{"compound": "BiIn4Te3", "space_group": "I4/mmm", "method": "r2SCAN+rVV10", "density [g/cm3]": 7.35, "E_hull (compound itself excluded from the hull) [meV/atom]": 26, "cohesive energy Ec [eV per atom]": 2.89, "Fermi-level density of states [per eV per atom]": 0.35}
{"compound": "TaIr3Al2", "space_group": "P-3m1", "method": "r²SCAN", "density [g/cm3]": 15.23, "E_hull (compound itself excluded from the hull) [meV/atom]": 206, "cohesive energy Ec [eV per atom]": 6.82, "Fermi-level density of states [per eV per atom]": 0.29}
{"compound": "CeCo4B", "space_group": "P6/mmm", "method": "r²SCAN", "density [g/cm3]": 8.66, "E_hull (compound itself excluded from the hull) [meV/atom]": 40, "cohesive energy Ec [eV per atom]": 5.03, "Fermi-level density of states [per eV per atom]": 0.84}
{"compound": "InAsSe", "space_group": "Pm", "method": "r2SCAN+rVV10", "density [g/cm3]": 4.89, "E_hull (compound itself excluded from the hull) [meV/atom]": 71, "cohesive energy Ec [eV per atom]": 3.19}
{"compound": "SrIr4Bi12", "space_group": "Im-3", "method": "r2SCAN+rVV10", "density [g/cm3]": 11.96, "E_hull (compound itself excluded from the hull) [meV/atom]": 6, "cohesive energy Ec [eV per atom]": 3.83, "Fermi-level density of states [per eV per atom]": 0.31}
{"compound": "RbCuThTe3", "space_group": "Cmcm", "method": "r2SCAN+rVV10", "density [g/cm3]": 6.17, "E_hull (compound itself excluded from the hull) [meV/atom]": -27, "cohesive energy Ec [eV per atom]": 4.27}
{"compound": "Ag24NiP23S24", "space_group": "Cm", "method": "r²SCAN", "density [g/cm3]": 4.60, "E_hull (compound itself excluded from the hull) [meV/atom]": 61, "cohesive energy Ec [eV per atom]": 3.24, "Fermi-level density of states [per eV per atom]": 0.00}
{"compound": "Li2CuP", "space_group": "P63/mmc", "method": "r2SCAN+rVV10", "density [g/cm3]": 3.39, "E_hull (compound itself excluded from the hull) [meV/atom]": -50, "cohesive energy Ec [eV per atom]": 3.36, "Fermi-level density of states [per eV per atom]": 0.09}